First-principles data

With PBEsol+D3(BJ), we obtain for AlAs (P42/mnm) a median optical transition energy of 4.306 eV.
With TASK, we obtain for Ca1 Pb2 Te3 (Immm) a computed band-gap energy of 2.04 eV.